Compound; Symmetry; Theory; Result
C5H11F3N2; P-1; r²SCAN+rVV10; "dNN(H–F) 1.00 Å; dNN(C–H) 1.08 Å; dNN(C–N) 1.33 Å"
LaHfNi2; P4/mmm; r2SCAN meta-GGA; "dNN(Hf–Ni) 2.66 Å; dNN(La–Ni) 3.18 Å"
Li2CeAcSe4; P2/m; r²SCAN+rVV10; "dNN(Li–Se) 2.88 Å; dNN(Ce–Se) 2.98 Å; dNN(Ac–Se) 3.07 Å"
AgSO4; P-1; r2SCAN meta-GGA; "dNN(S–O) 1.48 Å; dNN(Ag–O) 2.13 Å"
YSc2Ir9; R-3m; r2SCAN meta-GGA; "Ir–Ir nearest-neighbor distance 2.59 Å; dNN(Sc–Ir) 2.97 Å; dNN(Y–Ir) 3.01 Å"
Ce7BBr12; R-3; r²SCAN+U; "dNN(Ce–B) 2.70 Å; dNN(Ce–Br) 3.01 Å"
Ba3CdTi2O8; P-3m1; r2SCAN meta-GGA; "dNN(Ti–O) 1.78 Å; dNN(Cd–O) 2.28 Å; dNN(Ba–O) 2.44 Å"
C2H6Cl3O2Ta; P-1; r²SCAN+rVV10; "dNN(H–C) 1.09 Å; dNN(C–O) 1.41 Å; dNN(Ta–O) 1.82 Å; dNN(Ta–Cl) 2.33 Å"
KMgRhCl6; P312; r²SCAN+rVV10; "dNN(Rh–Cl) 2.35 Å; dNN(Mg–Cl) 2.49 Å; dNN(K–Cl) 3.07 Å"
Sb4O5Br2; P21/c; r2SCAN meta-GGA; "dNN(Sb–O) 1.92 Å; dNN(Sb–Br) 2.96 Å"
Cs2CePr2Se6; C2/m; r²SCAN+rVV10; "dNN(Ce–Se) 2.86 Å; dNN(Pr–Se) 2.98 Å; dNN(Cs–Se) 3.61 Å"
SrGdCuSe2S; Cmcm; r2SCAN meta-GGA; "dNN(Cu–S) 2.41 Å; dNN(Cu–Se) 2.45 Å; dNN(Gd–S) 2.77 Å; dNN(Sr–S) 3.03 Å"
Ca6ZnAl2; Immm; r2SCAN meta-GGA; "Al–Al nearest-neighbor distance 2.59 Å; dNN(Ca–Al) 3.16 Å; dNN(Ca–Zn) 3.30 Å"
Cs2NaAgF6; Fm-3m; r2SCAN meta-GGA; "dNN(Ag–F) 2.09 Å; dNN(Na–F) 2.33 Å; dNN(Cs–F) 3.13 Å"
Ba2Pd5Ge4; Fmmm; r2SCAN meta-GGA; "dNN(Pd–Ge) 2.50 Å; dNN(Ba–Pd) 3.51 Å"
Ca3Pd2Ag3; P-62m; r2SCAN meta-GGA; "dNN(Pd–Ag) 2.82 Å; dNN(Ca–Pd) 2.98 Å"